Computed values

monoclinic PdLaRbO3 [C2/m] was studied in r2SCAN meta-GGA, where its mh* (∥ b) equals 1.3 m0 and its hole eff. mass (c direction) equals 8.8 m0. Within r²SCAN+U, Zn4MnO5 [Cm] is found to have an a-axis hole mass mh,a of 2.0 m0, a mh* (∥ b) of 16 m0 and a hole effective mass perpendicular to the ab plane of 26 m0. monoclinic MnNiAc2O6 [C2/m] was studied in r²SCAN+U, where its mh* (∥ b) equals 0.71 m0, its hole effective mass at 16 degrees from the direction perpendicular to the ab plane equals 0.76 m0 and its hole band mass in a direction inclined at 16° to [100] equals 0.77 m0. PdC10N2H8Br2Cl2 [P-1] was studied in r²SCAN+rVV10, where its mh* (18° from b*) equals 46 m0.